Computed values

crystal	space group	method	average distance between Li and its 6 nearest neighbours [Å]	average distance between Na and its 6 nearest neighbours [Å]
Na3LiRu4O8	C2/m, no. 12	r²SCAN	2.064	2.176
ordered Na0.875Li0.125O	C2/m, no. 12	PBEsol	2.406	2.358